When copper at the cobalt position (Cu_{Co}) (site 1 of 3) in FeCo3B4 (iron cobalt boride) (Pm) (1 in 12) is calculated with r²SCAN, the lattice constant a is 3.924 Å, the lattice constant b is 3.002 Å, the lattice constant c is 5.253 Å, the mean distance from the doped site to its 7 nearest neighbours is 2.174 Å and the change in volume per atom is 0.713 %.
When Y3Sc3P2As3Sb (Cm) is calculated with HSE06, the density of states within about 0.4 eV of the Fermi level is 0.086 states/eV per atom and the energy of mixing from Sc6P2As3Sb and Y6P2As3Sb in the C2/m structure is 28.20 meV/atom.
We ran HSE06 on a neutral carbon-on-gold antisite defect (C_{Au}) in KAuC2 (potassium gold carbide) (P4/mmm) (32-atom cell) and found that its net spin moment of the cell is 1 μB and its largest spin moment on one atom is 0.193 μB.
When silver at the magnesium position (Ag_{Mg}) (6-fold site) in CaMg4Rh intermetallic (Pmma) (1 in 16) is calculated with r²SCAN, the density of states within about 0.4 eV of the Fermi level is 0.480 states/eV per atom.